Computed values

Compound	Case	Functional	Remark	ε11^S (static, ⊥ c)	Static dielectric constant parallel to c at constant strain, ε∥^S
wz-AlN:Mg,Zr with 16.7% Mg and 16.7% Zr as percentages of all cation sites	(0001) film, εxx = εyy = +1%, single SQS cell (Al32Mg8Zr8N48)	LDA	not checked against measurements	9.95	14.35
wurtzite ZnO with Mg on 33.3% of the cation sites	(0001) film at -3% biaxial strain, one quasi-random Zn32Mg16O48 cell	r2SCAN+rVV10	not checked against measurements	6.99	7.55
w-ZnO:Mg with Mg at 16.7% of cation sites	(0001) film, εxx = εyy = -2%, single SQS cell (Zn40Mg8O48)	PBEsol	not checked against measurements	8.58	9.32
wz-AlN:Zn,Zr with 8.33% Zn and 8.33% Zr as percentages of all cation sites	(0001) film, εxx = εyy = -2%, single SQS cell (Al40Zn4Zr4N48)	r2SCAN+rVV10	not checked against measurements	8.61	11.12
wz-GaN:Zn,Nb with 25% Zn and 12.5% Nb as percentages of all cation sites	zero stress, one Ga30Zn12Nb6N48 special quasirandom structure (SQS)	r2SCAN+rVV10	not checked against measurements	11.60	13.88
wz-AlN:Ca,Hf with 16.7% Ca and 16.7% Hf as percentages of all cation sites	(0001) film, εxx = εyy = -2%, single SQS cell (Al32Ca8Hf8N48)	PBEsol	not checked against measurements	10.17	12.31
wurtzite GaN with Er on 16.7% of the cation sites	stress-free, one quasi-random Ga40Er8N48 cell	HSE06	not checked against measurements	10.02	11.85
wurtzite AlN with Mg on 8.33% of the cation sites and Zr on 8.33% of the cation sites	(0001) film at +1% biaxial strain, one quasi-random Al40Mg4Zr4N48 cell	LDA	not checked against measurements	9.09	12.11
w-AlN with 8.33% B on the cation sublattice, ordered as complete columns parallel to c	σ = 0, Al44B4N48 supercell	LDA	-	8.34	9.77
vacancy-compensated Be-doped wurtzite AlN (Be on 6.25% of cation sites, vacancies on 2.08% of N sites)	zero stress, one Al45Be3N47 special quasirandom structure (SQS)	PBEsol	-	8.45	10.02
w-AlN:Sc with Sc at 41.7% of cation sites	(0001) film, εxx = εyy = 0%, single SQS cell (Al28Sc20N48)	r2SCAN	not checked against measurements	9.81	13.87
wurtzite ZnO with Mg on 50% of the cation sites, with the dopants filling whole columns along c	stress-free, Zn24Mg24O48 cell	r2SCAN+rVV10	not checked against measurements	6.68	7.67
w-Al0.67Sc0.33N:Y with Y at 16.7% of cation sites	zero stress, one Al24Sc16Y8N48 special quasirandom structure (SQS)	r2SCAN	-	10.68	15.66
w-GaN:Lu with Lu at 16.7% of cation sites	(0001) film, εxx = εyy = -1%, single SQS cell (Ga40Lu8N48)	r2SCAN	not checked against measurements	9.90	11.45
w-GaN:Sb with Sb at 8.33% of cation sites	zero stress, one Ga44Sb4N48 special quasirandom structure (SQS)	HSE06	not checked against measurements	11.52	12.69
wz-GaN:Zn,Ti with 16.7% Zn and 16.7% Ti as percentages of all cation sites	zero stress, one Ga32Zn8Ti8N48 special quasirandom structure (SQS)	r2SCAN	not checked against measurements	11.45	13.27